DFT results

CrB₂ (space group P6₃/mmc, #194) / SevenNet-l3i5 (machine-learned potential) (remark: without LO-TO splitting) / ω_max(Γ): 992 cm-1
Zn₃Cu₂Ta (space group P4/mmm, #123) / PBEsol (remark: without LO-TO splitting) / ω_max(Γ): 224 cm-1